According to r2SCAN meta-GGA, BiSc6Se3 (P21/m) has a nearest neighbours (Sc–Se) of 2.59 Å and a nearest neighbours (Bi–Sc) of 2.96 Å.
At the r2SCAN meta-GGA level, hexagonal CaCuP (#194) shows a bulk over shear modulus of 1.41, a longitudinal sound speed of 6.21 km/s, a transverse sound speed of 3.76 km/s, a mean sound speed of 4.15 km/s, a Debye temperature of 469 K and a minimum lattice thermal conductivity of 1.1 W/(m K).
According to r2SCAN meta-GGA, tetragonal AlPd₄Sc₃ (#139) has an interband ε2 (0.5 eV) of 115, an interband ε2 (0.75 eV) of 42, an interband ε2 (1 eV) of 20, an interband ε2 (1.25 eV) of 14, an interband ε2 (1.5 eV) of 7.3 and an interband ε2 (2 eV) of 4.2.
According to r2SCAN meta-GGA, hexagonal BLi (#194) has a unscreened plasma energy of free electrons of 4.89 eV, a least unscreened plasma energy over polarisations of 2.56 eV, a lowest plasmon of 7.21 eV, a plasmonic quality −ε1/ε2 at 633 nm of 1.6, a sunlight absorbed by an opaque piece of 53 % and a daylight through a 10 nm film of 56 %.
At the r2SCAN meta-GGA level, orthorhombic Ag₂Al₃HfNiZr₂ (#38) shows a volume of 17.6 Å³ per atom.
According to r²SCAN shifted to the HSE06 gap, monoclinic BNaO₈S₂ (#13) has an onset of direct absorption at 1 per μm of 9.04 eV, a calculated onset above band gap of 0.80 eV, an onset of direct absorption at 10 per μm of 9.88 eV, a direct absorption at 589 nm of 0.00 per μm and an efficiency of an ideal solar cell 0.5 μm thick by direct absorption of 0.0 %.
At the r2SCAN meta-GGA level, cubic Pd₄Sn₁₂Sr (#204) shows a mean Bader charge (Sr) of 1.40 e, a mean Bader charge (Pd) of -0.87 e and a mean Bader charge (Sn) of 0.17 e.
At the r2SCAN meta-GGA level, hexagonal ReTc (#187) shows a plasma frequency of 7.37 eV, a rms Fermi velocity of 6.14 ×10⁵ m/s, a resistivity times mean free path of 6.00 ×10⁻¹⁶ Ω m², a lowest plasma frequency of 7.23 eV, a highest plasma frequency of 7.65 eV and a resistivity times mean free path along best axis of 5.77 ×10⁻¹⁶ Ω m².